- TiSi in contact with Si (001), with interfacial Ir: r2SCAN interface energy 1.10 J/m²
- Ni2Si on Si(111), with segregated O: r2SCAN interface energy -0.34 J/m²